Simulation summary

| crystal | symmetry | system | functional | remark | result |
|---|---|---|---|---|---|
| orthorhombic O₁₂Ru₂W₃ | Cmm2 | (010) surface | r2SCAN | - | r2SCAN molecular adsorption energy of CO₂ -0.64 eV |
| Ac3Bi2 | R-3m | - | optB86b-vdW | - | formation enthalpy -0.7 eV atom⁻¹ |
| rhombohedral C₅ClFY₂Zr₄ | R3m | - | r2SCAN+rVV10 | - | volumetric mass density 5.68 g/cm3; energy relative to the most stable decomposition products 65 meV/atom; E_coh 7.10 eV atom⁻¹; DOS at EF 0.11 per eV per atom |
| orthorhombic CoFeGeSbTa₂ | I2₁2₁2₁ | - | r2SCAN+rVV10 | - | mean atomic volume 16 Å³ per atom |
| GaAlO3 | R-3 | Si on Ga's site | r2SCAN, against HSE06's band edges | - | depth of the donor charge transition level from the CBM 0.04 eV; depth of the defect's deepest level from the nearer band edge 0.04 eV |
| cubic LiScSi | F4̄3m | - | r2SCAN | - | formation enthalpy -0.4 eV atom⁻¹ |
| trigonal AsLiO₆Te | P3̄1c | - | r2SCAN+rVV10 | - | formation enthalpy -1.4 eV atom⁻¹ |
| Dy5Lu3Ir2Al2 | F-43m | - | r2SCAN | 4f levels left out | calculated band gap Eg 0.0 eV |